Crystal & Space group & Case & Theory & Result & measured \\
\hline
beta-calcium tetraborate & - & - & HSE06 & net magnetization 0.00 μB/atom & - \\
Hf3TiN4 & R-3m & - & PBEsol & net magnetization 0.00 μB/atom & - \\
SrTl2Se2 & R-3m & - & r²SCAN & D_calc 6.67 g/cm3; decomposition energy ΔE_d (compound minus competing phases) 2 meV per atom; cohesive energy E_c 3.42 eV/atom & - \\
Mg2Si (magnesium silicide) & Fm-3m & - & r²SCAN & incompressibility 58 GPa & bulk modulus 55 GPa (Voigt average from measured stiffnesses) \\
TaSbO4 & Pnna & - & r2SCANh & net magnetization 0.00 μB/atom & - \\
CaPd5Ge & P4/mmm & - & r²SCAN & electrical resistivity of a square nanowire 8 nm wide at 300 K (r2SCAN) 20.5 μΩ-cm & - \\
Fe13Ge2 & C2/m & (312) surface & r²SCAN & work function φ 4.68 eV & - \\
Ga2GeTe & I-42d & temperature: 300 & r2SCAN+rVV10 & lattice thermal conductivity along the most conductive direction at 300 K (BTE, r2SCAN) 11.06 W/(m·K); r2SCAN-BTE orientationally averaged lattice thermal conductivity at 300 K in the isotopically pure limit 10.89 W/(m·K); four-phonon contribution to the total scattering rate of heat-carrying phonons at 300 K (BTE, r2SCAN) 11.0 %; phonon mean free path at 50% cumulative lattice thermal conductivity at 300 K (BTE, r2SCAN) 91.5 nm; phononic thermal conductivity κ_ph parallel to the crystallographic a axis at 300 K from the BTE at the r2SCAN level 11.06 W/(m·K); b-axis κ_l at T = 300 K obtained by solving the BTE with the r²SCAN functional 11.06 W/(m·K) & - \\
Nb9O25As & C2 & - & DD-r2SCANH with spin-orbit coupling & bandgap difference (lowest direct − fundamental, DD-r2SCANH) 0.11 eV & - \\
Zr3Ca5F22 & P21212 & - & HSE06 & calculated E_g (direct) 7.78 eV & - \\
V3CaO8 & P21/m & - & r2SCAN+U & incompressibility 61 GPa & - \\
ZnAlON & Pmc21 & - & HSE06 & HSE06 lattice thermal conductivity in the a direction at 300 K from the phonon BTE 29.93 W/(m·K); lattice contribution to the thermal conductivity along b at 300 K (Boltzmann transport, HSE06 hybrid functional) 22.86 W/(m·K); phonon thermal conductivity along c at 300 K from Boltzmann transport calculations with the HSE06 hybrid functional 26.84 W/(m·K); thermal-conductivity-weighted median phonon mean free path at 300 K from HSE06 BTE calculations 177.6 nm; isotropic average of κ_l at 300 K in the absence of isotopic disorder (HSE06 Boltzmann transport calculation) 27.53 W/(m·K); proportion of heat-carrying phonon scattering due to 4-phonon interactions at 300 K (Peierls-Boltzmann equation, HSE06 hybrid functional) 7.8 % & - \\